Task: estimate the RPBE ΔSCF on r²SCAN+rVV10 geometries result for an O atom (bonded to H and C, and to Ru of the surface; donating an H bond to O) of intact adsorbed EtOH on O(2×2)/Ru(0001) surface with hcp-site O at 1/4 ML coverage (coverage 0.99 × 10¹⁴ cm⁻²).
Answer: core-level O 1s binding energy (from the Fermi level, calibrated to one measured line) 533.07 eV

Q: What does ωB97X-D3(BJ) give for gaseous GaMe2(NiPr2)⁺ (doublet, cation of: (diisopropylamido)dimethylgallium)?
A: The Ga-C distance (center to ligand) is 1.938 Å, the Ga-N distance is 2.005 Å, the C-Ga-C angle is 140 degrees and the C-Ga-N angle is 110 degrees.

Q: What does PBE0-D3(BJ)/SMD//B3LYP-D4 give for the aqueous oxidation of the Si-Si bond of Si(OH)-Si under the dimer of a nine-atom cage cut from Si(100) and capped with H (a cluster model of silicon) by HO2⁻ (with 3 extra water molecules treated explicitly, 1 mol L⁻¹ etchant, oxidation via a multistep mechanism) (remark: this method missed its lab check)?
A: The Gibbs energy barrier at 25 °C (largest rise from the reactants or any minimum reached first) is 39.0 kJ/mol and the log10 of the Eyring rate per bond in s⁻¹ (25 °C, 1 mol/L of etchant) is 6.0.

Q: What does DFT-r2SCAN give for 4H-SiC (P63mc) with Ga on 6.25% of the C sites (3.0×10²¹ cm⁻³) (periodic array of neutral dopants, site beside 4 Si (hexagonal), at the undoped r2SCAN lattice, site symmetry 3m, no spin-orbit coupling) (remark: not checked against measurements; another form is close in energy, and other methods may prefer it)?
A: The band velocity relative to the undoped band's (corrected for the array's band folding, valence band, at the level that one hole per dopant would reach) is 0.76, the spectral weight kept by the unfolded band (valence band, at the level that one hole per dopant would reach) is 63 %, the share of the band on Ga (valence band, at the level that one hole per dopant would reach) is 0.5 % and the share of the band on the replaced atom before doping (valence band, at the level that one hole per dopant would reach) is 4.6 %.

Task: estimate the ωB97M-V//r²SCAN+rVV10 result for GeH4 adsorbed on a-Al₂O₃ (7.2 OH/nm²) (supercell area of 1.11 nm²) (remark: not checked against measurements; includes a surface proton's move; one patch of a glass that a learned potential made; the slab has a lower form).
Answer: molecular adsorption energy (negative if bound) -0.48 eV

Task: estimate the DFT-HSE06 result for W substituting for In near the a-Al₂O₃/a-In₃GaZn₂O₈ interface (in the amorphous In₃GaZn₂O₈, 0.3 Å away from interface 1) (remark: one site in one model; shallow levels aren't counted).
Answer: stable charge across the gap of amorphous In3GaZn2O8 3 e

Q: What does ωB97M(2)//PBE0-D3(BJ) give for the gas-phase reaction TeH(nPr) → TeH2 + propene (remark: not checked against measurements)?
A: The activation enthalpy at 298 K (one step) is 229.0 kJ/mol.

Q: What does RPBE//rev-vdW-DF2 give for the elementary step H₂* + F* → HF* + H* on Al₃Ti(110) with Al termination (remark: the saddle has no imaginary mode on a rigid slab; DFT didn't follow the whole path)?
A: The activation barrier from the separately adsorbed reactants is 1.35 eV.

Task: estimate the RPBE on r²SCAN geometries result for Mn on Ta's site in TaC [Fm-3m].
Answer: magnetic moment of Mn 3.10 μB

Q: What does ωB97M-V//ωB97X-D3(BJ) give for the gas-phase dissociation nacnac⁺ (rearranged) → CH3NC(CH3)CHC(CH3)N⁺ (rearranged) + CH3 (parent molecule: the neutral radical of the N,N'-dimethyl-2,4-pentanediiminato ligand) (remark: not checked against measurements)?
A: The dissociation energy at 0 K is 4.04 eV.

Q: What does DLPNO-CCSD(T)/CBS//B3LYP-D4 plus ωB97M-V/SMD solvation give for the aqueous oxidation of the Si-Si bond of SiH3-SiH3 (a cluster model of silicon) by H2O2 with HF (concerted oxidation pathway, 3 extra explicit waters, 1 mol L⁻¹ pre-associated etchant) (remark: this method missed its lab check; the change with temperature is unreliable)?
A: The log10 of the Eyring rate per bond in s⁻¹ (80 °C, 1 mol/L of preassociated etchant) is -8.3.

Task: estimate the r²SCAN+rVV10 result for the reaction OH(surface) + HF(g) → F(surface) + H2O(g) on Si0.5Ge0.5(100), with OH on each dimer's Si and H on its Ge, on alternate sides of the row, after replacing 2.4 OH per nm² by F (cell area 1.23 nm²) (remark: this method missed its lab check on metals; one random arrangement of the alloy).
Answer: mean reaction energy (from zero up to this coverage) -0.41 eV and mean reaction energy (from 1.6 per nm² up to this coverage) -0.40 eV

Task: estimate the DFT-r2SCAN result for Al substitution for Rh at the coincidence-lattice interface between RhAl(110) and O-terminated α-quartz SiO₂(0001) (most stable site, 1.25 nm² per antisite atom, 10:6 coincidence of surface unit cells, 0° in-plane rotation, strain in SiO₂ of 0.9% and -1.1%) (remark: an idealized interface, with no sites tried inside the SiO2; the partner has distorted).
Answer: shortest Al-Rh distance from the antisite atom 2.53 Å, shortest Al-Al distance from the antisite atom 2.84 Å, shortest Al-O distance from the antisite atom 3.25 Å, Bader charge of the Al antisite atom 1.81 e and Voronoi volume of the Al antisite atom 16.7 Å³

Task: estimate the HSE06 on r²SCAN geometries result for an O atom (bonded to 2 In and 2 Zn; 3.16 Å from the defect) at an O vacancy holding one H (charge -1; as H on metal; the missing O was bonded to 3 In; nearest metals In at 1.9 Å, In at 2.0 Å, In at 2.4 Å, In at 2.7 Å and Zn at 4.0 Å) in amorphous In-Zn-O with In:Zn = 5:1 (remark: such values missed their lab check; a learned potential made the glass; the structure isn't a minimum in HSE06; it may ionize in a larger cell; metals trap two of the electrons, and in HSE06 such forms are almost never as stable as charge +1).
Answer: quadrupole coupling C_Q of ¹⁷O -2.50 MHz

Task: estimate the r²SCAN with semicore states result for an O atom (bonded to 2 In and 2 Zn at 1.94 to 2.63 Å) in a-InGaZnO (In:Ga:Zn = 1:1:4) (sample 2, generated by quenching, no defect introduced) (remark: such values missed their lab check; a learned potential made the glass).
Answer: quadrupole coupling C_Q of ¹⁷O 3.75 MHz

Q: What does r²SCAN molecular dynamics give for the recoil ejection of Cl from the surface of H-passivated Si(100)-2×1 (one H on every dimer atom) after H-to-Cl exchange at an areal density of 1.7 nm⁻² (momentum imparted along the outward normal to the topmost atom, Cl, held to the surface by 1 Cl-Si bond, 1.18 nm² surface cell at 0 K) (remark: this method missed its lab check on differences between elements' cohesive energies)?
A: The threshold recoil energy is 4.94 eV and the ratio of the threshold recoil energy to the frozen-atom removal energy is 1.19.